First-principles data

We ran r2SCAN+rVV10 on a surface Ge atom (bonded to H, Si and Ge, and to Si of the adsorbate; 1.5 Å below the adsorbate-free surface's top heavy atom) beside reacted SiH2I2 (split into H2ISi (on Ge) and I (on Si)) on (OH + H)/Si0.5Ge0.5(100) (Si–OH and Ge–H on each dimer, alternate sides of the row) (coverage 0.82 per nm²) (remark: one random arrangement of the alloy; other products may be lower) and found that its bonded Ge–H distance is 1.56 Å, its bonded Ge–Si distance is 2.39 Å, its r(Ge-Ge) is 2.46 Å and its Ge–Si(ads) bond length is 2.38 Å.